aqueous cleavage of the Si-O bond of SiF-O at a corner of the prism Si6O9, on the edge between its two triangles, whose other corners bear H (a cluster model of SiO2) by acid hydrolysis with H3O⁺, 3 added explicit waters, c(etchant) = 1 mol/L, associative path instead of the lowest path located; LC-ωPBE-D3(BJ)/SMD//B3LYP-D4 (remark: this method missed its lab check; probably too high, as the hydronium must stay beside the bond); Gibbs energy barrier at 25 °C (largest rise from the reactants or any minimum reached first): 108.6 kJ/mol
amorphous Ga-Zn-O with Ga:Zn = 2:1, O atom (neighbours Ga at 1.86 Å (which has 4 O), Ga at 1.87 Å (4 O), Ga at 1.91 Å (4 O)), quenched, defect-free, sample ID 7, 1 eV broadening applied, energy calibrant: measured ZnO peak; r2SCAN with a full core hole (remark: such values missed their lab check; a learned potential made the glass); onset of the O K-edge absorption (where the cross-section reaches 0.25 Mb): 533.02 eV; centroid of the O K-edge absorption (over 528 to 548 eV): 539.08 eV; peak energy of the O K-edge absorption (1st of 2 peaks): 535.3 eV; peak energy of the O K-edge absorption (2nd of 2 peaks): 543.4 eV
gaseous VH2, name: vanadium dihydride; binary-encounter-Bethe (BEB) theory on Hartree-Fock orbitals with an ωB97M-V threshold (remark: not checked against measurements; its ionization threshold is unsure); total electron-impact ionization cross section at 10 eV: 0.126 Å²; total electron-impact ionization cross section at 12 eV: 0.763 Å²; total electron-impact ionization cross section at 15 eV: 1.84 Å²; total electron-impact ionization cross section at 20 eV: 3.19 Å²; total electron-impact ionization cross section at 30 eV: 4.60 Å²
amorphous In-Ga-O with In:Ga = 3:1, In atom (with a share of the trapped electrons; neighbours O at 2.13, 2.14 and 2.24 Å; nearest metal In at 2.78 Å; 1.3 Å from the defect) at an O vacancy with one H 2.3 Å away (charge -1; as H on metal; the missing O was bonded to 3 In; the metals nearest to the vacant site are In at 1.3 Å, In at 2.0 Å, In at 2.5 Å, In at 3.7 Å and In at 3.8 Å); r2SCAN ΔSCF (remark: not checked against measurements; a learned potential made the glass; the structure isn't a minimum in HSE06; it may ionize in a larger cell; metals trap two of the electrons, and in HSE06 such forms are almost never as stable as charge +1; without the cell's charged background, about 0.2 eV higher per unit of positive charge); core-level In 3d binding-energy shift (relative to its element's mean in the defect-free film): -0.28 eV
wurtzite Zn0.67Mg0.33O(0001) film sandwiched between Al-terminated IrAl(001) electrodes under short-circuit conditions, 8 cation planes thick, ordered alloy with zigzag chains of the rarer cation, CsCl-type IrAl strained to fit the film, single domain, planes counted from the interface that the polarization points away from; r2SCAN+rVV10 (remark: not checked against measurements; the electrode is strained by up to 6.2%; an interface reacted); density of states at the Fermi level in cation plane 1: 0.0091 per eV per cation; density of states at the Fermi level in cation plane 2: 0.0046 per eV per cation; density of states at the Fermi level in cation plane 3: 0.0039 per eV per cation; density of states at the Fermi level in cation plane 4: 0.0027 per eV per cation; density of states at the Fermi level in cation plane 5: 0.0016 per eV per cation; density of states at the Fermi level in cation plane 6: 0.0018 per eV per cation
HCl-covered GaAs(110) (6.7 HCl/nm², initially bare), surface area of 1.35 nm² per cell; r2SCAN+rVV10 (remark: a rebuilt layer, which a real surface needn't reach; from a provisional projection); mean Cl-Ga ICOHP (added Cl bonded to 1 Ga): -6.54 eV; mean Cl-Ga bond order ICOBI (added Cl bonded to 1 Ga): 0.88
Ge dangling bond with three Ge back-bonds in the near-interface region of Ge(001) covered by GeO2, 1.5 Å into the Ge from interface 2, total charge 0, reaction: Ge-H → H in one of that atom's back bonds; HISS (remark: one path at one site in one model; not checked against measurements); forward barrier: 1.69 eV; reverse barrier: 0.34 eV; reaction energy (final less initial state): 1.35 eV
3C-SiC, Ag-on-Si substitution (AgSi), 3C polytype, charge 0, spin 3/2, about Td symmetry, nucleus: Ag with 4 C at 2.14 Å, part of the defect and with the most spin; HSE; net spin on the atom (in its Voronoi cell): 0.451 electrons; net s spin on the atom (in its PAW sphere): -0.013 electrons; net p spin on the atom (in its PAW sphere): 0.081 electrons; net d spin on the atom (in its PAW sphere): 0.241 electrons; net f spin on the atom (in its PAW sphere): 0.003 electrons
amorphous Zn2SiO4, reaction Si-O + H2 → Si-H + H-O of one molecule with one Si-O bond, at one 1.65 Å bond picked for a low product, with the attacked Si bonded to 4 O, and the leaving O to 1 Si and 2 Zn at angles of 91° and 111° to the bond, at the transition state; r2SCAN+rVV10 (remark: a learned potential made the glass; other bonds change too; reducing the cations instead may be far more favourable); imaginary wavenumber with the rest of the glass held still: 506 cm-1; distance from the attacked Si to the leaving O: 1.80 Å; distance from the attacked Si to the molecule's attacking H: 2.16 Å; distance from the molecule's attacking H to the transferred H: 1.15 Å; distance from the leaving O to the transferred H: 1.08 Å
HfSiO4 (I41/amd), Co on Hf's site, charge -2, spin 3/2, about Cs symmetry, nucleus: O with 1 Si at 1.60 Å and 1 Hf at 2.03 Å, 2.33 Å from the atom with the most spin, mean of 2 alike; r2SCAN on HSE06 geometries; quadrupole coupling eQVzz/h of ¹⁷O: -3.11 MHz; net spin on the atom (in its Voronoi cell): 0.028 electrons
cubic InSb (F-43m), shear plane (111), shear direction [-1-12], remaining stresses zero; r²SCAN; strain energy (at 21% shear strain): 97.6 meV/atom; strain energy (at 24.5% shear strain): 131.6 meV/atom; strain energy (at 28% shear strain): 168.5 meV/atom; strain energy (at 31.5% shear strain): 206.0 meV/atom; strain energy (at 35% shear strain): 241.6 meV/atom
amorphous In-Ga oxide (In:Ga = 2:1), O atom (neighbours Ga at 1.80 Å (which has 4 O), In at 2.07 Å (5 O), In at 2.32 Å (5 O)), defect-free, quenched sample 3, 1 eV broadening, energy scale calibrated to ZnO's measured peak; LAK with a full core hole on r2SCAN geometries (remark: such values missed their lab check; a learned potential made the glass); onset of the O K-edge absorption (where the cross-section reaches 0.25 Mb): 531.49 eV; centroid of the O K-edge absorption (over 528 to 548 eV): 538.66 eV; peak energy of the O K-edge absorption (1st of 4 peaks): 533.3 eV; peak energy of the O K-edge absorption (2nd of 4 peaks): 537.4 eV; peak energy of the O K-edge absorption (3rd of 4 peaks): 539.6 eV; peak energy of the O K-edge absorption (4th of 4 peaks): 545.8 eV
zincite (ZnO), defect pair of a Cu-on-Zn substitution and a Na-on-Zn substitution (CuZn–NaZn), charge 0, spin 1, about Cs symmetry, nucleus: O with 1 Cu at 1.89 Å and 3 Zn at 2.02 to 2.04 Å, 1.89 Å from the atom with the most spin, mean of 2 alike; PBEsol on HSE06 geometries; isotropic ¹⁷O hyperfine coupling a: -15.7 MHz; axial ¹⁷O hyperfine coupling b (A∥ = a + 2b): -13.0 MHz; quadrupole coupling eQVzz/h of ¹⁷O: -2.84 MHz; net spin on the atom (in its Voronoi cell): 0.194 electrons
interstitial H near the interface of HfO2 on GaAs(110), 5.4 Å into the amorphous HfO2 from interface 1, the upper (110) face of GaAs against HfO2, bonded to 1 O at charge +1, bonded to 2 Hf at charge -1; TASK (remark: one site in one model; one charge is only metastable; the H stays a proton, with its electrons on the stack's own atoms; the same calculation in HSE06 missed its lab check); transition level above valence band of GaAs (+1/0): 1.77 eV; transition level above valence band of GaAs (0/-1): -1.57 eV
cubic BN, defect pair of a Si-on-B substitution and a B monovacancy (SiB–VB), charge -1, spin 1/2, about Cs symmetry, nucleus: N with 4 B at 1.56 to 1.59 Å, 2.43 Å from the atom with the most spin; r2SCAN on HSE06 geometries; quadrupole coupling eQVzz/h of ¹⁴N: 0.13 MHz; net spin on the atom (in its Voronoi cell): 0.043 electrons
bixbyite In2O3, Te-on-O substitution (TeO), spin-polarized, total moment 0 μB at charge state +2 and 1 μB at charge state +1; HISS + one-dimensional multiphonon theory with HSE06 coupling (remark: one charge is never the lowest (negative U); from an extrapolated curve; other routes probably dominate; such values missed their lab check badly, and real capture can be far faster); direct multiphonon capture cross-section at 300 K (electron capture at charge +2): 4.5e-16 cm²